{"formula": "hafnium tungsten gallium carbide (HfWGaC)", "sg": "P-3m1, #164", "xc": "r²SCAN", "N(E) within ~0.2 eV of E_F [states/eV per atom]": 0.323}
{"formula": "hexagonal Mn3Ge", "sg": "P63/mmc", "case": "-2.4% biaxial strain in the (11-20) plane", "xc": "r²SCAN", "N(E) within ~0.2 eV of E_F [states/eV per atom]": 0.602, "spin polarization ratio near the Fermi energy [%]": -9.32, "largest local spin magnetic moment μ_spin [Bohr magnetons]": 3.421, "strain energy [meV/atom]": 7.379, "⟨σ_∥⟩ (tension positive) [GPa]": -3.805, "experimental value": "unstrained Mn3Ge (hexagonal, P63/mmc): ordered moment 2 μB (for Mn, neutron diffraction)"}
{"formula": "cerium cobalt germanide (CeCoGe3)", "sg": "I4mm, #107", "case": "+1% uniaxial strain along [100], other dimensions held", "xc": "r2SCAN+SOC", "N(E) within ~0.2 eV of E_F [states/eV per atom]": 1.230, "strain energy [meV/atom]": 1.133, "uniaxial tensile stress (negative in compression) [GPa]": 1.871}
{"formula": "Sc4SbTe4", "sg": "C2/m, #12", "xc": "HSE", "N(E) within ~0.2 eV of E_F [states/eV per atom]": 0.274}